* (101) face of alpha-cristobalite SiO$_2$ with 2.4 O-bound trimethylsilyl groups and 2.4 OH groups per square nanometre, C atom (in a molecule with no bond to the surface; bonded to 2 H, C and P) of intact adsorbed BuPO3H2, coverage 0.61 per nm²: HSE06 ΔSCF on r2SCAN+rVV10 geometries (remark: not checked against measurements; one of several forms of this termination) core-level C 1s binding-energy shift (relative to C bonded to 2 H, C and P in gaseous BuPO3H2) -0.89 eV